Simulation summary

amorphous InGaZnO4 of low density (5.24 g/cm³), O atom (bonded to 2 Ga and 1 Zn; 3.65 Å from the defect) at interstitial H (charge -1; as a hydroxyl; nearest metals Ga at 2.4 Å, Zn at 2.5 Å, Ga at 2.6 Å, Zn at 2.6 Å and Zn at 3.0 Å) by r²SCAN (remark: such values missed their lab check; a learned potential made the glass; metals trap two of the electrons, and in HSE06 such forms are almost never as stable as charge +1; includes a lasting rearrangement of the glass) => quadrupole coupling C_Q of ¹⁷O 5.67 MHz, field-gradient asymmetry η 0.51